SevenNet-l3i5 (machine-learned potential) run on Ba₂TaNbO₆ (Fm3̄m, cubic) finished: K_0 = 168 GPa
PET-OMat-S (machine-learned potential) run on Sc₄Hf₄CoIr₃Cu₄ (P4̄3m, cubic) finished: K_0 = 140 GPa
PBEsol run on MgAg₂TiSe₄ (I4̄, tetragonal) finished: K_0 = 55 GPa
PET-OMAD-S (machine-learned potential) run on PtPd4AgAu3 (Imm2) finished: K_0 = 181 GPa
PBEsol run on Sr₃Mg₂Au₃Sn (Amm2, orthorhombic) finished: K_0 = 49 GPa
r2SCAN run on Ta₂NbW₆Al₃ (Immm, orthorhombic) finished: K_0 = 226 GPa
PET-OMAD-S+D3(BJ) (machine-learned potential) run on GaAlSe₃ (Cmc2₁, orthorhombic) finished: K_0 = 46 GPa
PET-OMat-S (machine-learned potential) run on Ta₂Mo₃ (R3̄m, rhombohedral) finished: K_0 = 230 GPa
MACE-MPA-0 (machine-learned potential) run on LiCd2GaSe3S (Cm) finished: K_0 = 38 GPa
PET-OMat-S (machine-learned potential) run on Sn4CdHg3S8 (P-3m1) finished: K_0 = 16 GPa
PBEsol run on Pd₂NiTe₄ (C2/m, monoclinic) finished: K_0 = 95 GPa
PBEsol run on Mg₃BN₃ (P6₃/m, hexagonal) finished: K_0 = 139 GPa
SevenNet-l3i5 (machine-learned potential) run on Y₃RhO₇ (C222₁, orthorhombic) finished: K_0 = 136 GPa
PET-OMAD-S (machine-learned potential) run on Hf₃Zr₃C₂P₂ (Cm, monoclinic) finished: K_0 = 162 GPa
PBEsol run on Sc₄Ni₄Ga₃Si (P2/m, monoclinic) finished: K_0 = 134 GPa
SevenNet-0 (machine-learned potential) run on Cs₂BiF₆ (Fm3̄m, cubic) finished: K_0 = 9 GPa
MEAM (force field) run on Co₃Cu (P4/mmm, tetragonal) finished: K_0 = 186 GPa
MACE-MPA-0 (machine-learned potential) run on Cd₄O₂SeS (I4̄, tetragonal) finished: K_0 = 68 GPa
PET-OMAD-S (machine-learned potential) run on LiBaSr₃B₃N₆ (R3̄m, rhombohedral) finished: K_0 = 74 GPa
HSE06 run on Ca2Mg3Ga (R-3m) finished: K_0 = 34 GPa
PET-MAD-S 1.6+D3(BJ) (machine-learned potential) run on Cs₃RbK₂Sb₂ (P3m1, trigonal) finished: K_0 = 10 GPa
MACE-MPA-0 (machine-learned potential) run on Ti₄CN₃ (P2/c, monoclinic) finished: K_0 = 275 GPa
MACE-MPA-0 (machine-learned potential) run on NiPd3Ge4 (Cc) finished: K_0 = 116 GPa
HSEsol run on BiSb₃S₆ (P2₁/m, monoclinic) finished: K_0 = 32 GPa
PET-OMAD-S (machine-learned potential) run on K4PdAs2 (R-3m) finished: K_0 = 17 GPa
PBEsol run on Mn₃Fe₃Co₂Ni₄ (P4mm, tetragonal) finished: K_0 = 230 GPa
PBEsol run on Pd₂Ni₆N (Fm3̄m, cubic) finished: K_0 = 224 GPa
PBEsol run on VReCoPt (P2/m, monoclinic) (remark: doubtful: it relaxed to a cell whose proportions differ from the given one's by over 8%) finished: K_0 = 306 GPa
EAM (force field) run on Fe₃Co₂PtNi₆ (Pm, monoclinic) (remark: doubtful: it relaxed to a cell whose proportions differ from the given one's by over 8%) finished: K_0 = 171 GPa
MACE-MPA-0 (machine-learned potential) run on V₃WB₈ (P6/mmm, hexagonal) finished: K_0 = 324 GPa
PBEsol run on RuRhZnSn (F4̄3m, cubic) finished: K_0 = 203 GPa
PBEsol run on MgLaCuP₂ (P3m1, trigonal) finished: K_0 = 84 GPa